With LDA, we obtain for Ba₂CaNAs [P4/mmm] (at the lattice parameters of Sr₂CaNAs) an electronic density of states near the Fermi level (within about 0.2 eV) of 0.234 states/eV per atom.
With OFR2, we obtain for LaPtSn₂Si [I4mm] (at the lattice parameters of LaPtGe₂Si) an electronic density of states near the Fermi level (within about 0.2 eV) of 0.276 states/eV per atom.